First-principles data

crystal  symmetry  case  method  remark  result
Tm$_2$Cu(SO$_4$)$_2$(TeO$_3$)$_2$  P-1, #2  calculated at 300 K  DFT-r2SCAN  -  lattice thermal conductivity along the a axis within a single 100 nm grain 2.0 W m⁻¹ K⁻¹; grain-interior phonon thermal conductivity parallel to b at 100 nm grain size 1.4 W m⁻¹ K⁻¹; intragrain lattice thermal conductivity along c for a grain size of 100 nm 1.4 W m⁻¹ K⁻¹
LaYO3  P21/m  -  DFT-r2SCAN  -  frequency of the strongest IR mode 332 cm⁻¹; I$_{IR}$ of the strongest band 889 km/mol; total IR intensity 4000 km/mol; largest ω$_{LO}$ among the polar modes 610 cm⁻¹
CaNi$_2$(PO$_4$)$_2$  C2/c, #15  -  r²SCAN+U  without LO-TO splitting  maximum zone-center phonon frequency (no LO-TO splitting) 1163 cm⁻¹
PrZr2F11  Ibam  -  DFT-r2SCAN  -  nearest-neighbour bond length d(Zr–F) 2.03 Å; nearest-neighbour bond length d(Pr–F) 2.39 Å
PuTe2  P4/nmm  -  DFT-PBEsol  -  current-weighted average electron MFP ⟨ℓ⟩ at room temperature 8.0 nm; current spin polarization (majority spin positive) -78 %
CaCu2O4  Pmna  holes  r²SCAN + SOC  The undoped crystal's own electrons and holes change the coefficient by 10 μV/K or more up to 10¹⁹ per cm³ at 900 K, and the second set's often at heavier doping and lower temperature too. Those values, of which some even have their sign reversed, hang on the gap, and on giving electrons and holes the same relaxation time. r2SCAN usually makes a gap too narrow. HSE06 gives these bands a gap of 2.52 eV  Seebeck coefficient at 600 K and a carrier concentration of 1e+18 cm⁻³ 805 μV/K; Seebeck coefficient at 600 K and a carrier concentration of 1e+19 cm⁻³ 608 μV/K; Seebeck coefficient at 600 K and a carrier concentration of 1e+20 cm⁻³ 410 μV/K; Seebeck coefficient at 600 K and a carrier concentration of 1e+21 cm⁻³ 219 μV/K
Ba$_4$Sn$_2$O  P2$_1$/m, #11  -  r²SCAN + SOC  The undoped crystal's own electrons and holes change the coefficient by 10 μV/K or more up to 10²⁰ per cm³ at 300 K, up to 10²⁰ at 600 K and up to 10²⁰ at 900 K, and the second set's often at heavier doping and lower temperature too. Those values, of which some even have their sign reversed, hang on the overlap, and on giving electrons and holes the same relaxation time. r2SCAN can close a real gap. HSE06 gives these bands no gap  σ/τ at zero doping and T = 300 K 5.2 ×10¹⁸ per Ω m s; σ/τ at zero doping and T = 600 K 9.1 ×10¹⁸ per Ω m s; σ/τ at zero doping and T = 900 K 12 ×10¹⁸ per Ω m s
YBiO$_4$  C2/c, #15  calculated at 300 K  DFT-r2SCAN  -  lattice thermal conductivity (k$_L$) 4.1 W m⁻¹ K⁻¹; k$_L$ (no isotope scattering) 4.1 W m⁻¹ K⁻¹; polycrystalline lattice thermal conductivity (100 nm grain size) 3.0 W m⁻¹ K⁻¹; lattice component of thermal diffusivity 1.6 mm²/s; isochoric heat capacity per unit volume 2.50 MJ/(m³ K); anharmonic linewidth/frequency (heat-capacity-weighted, %) 2.7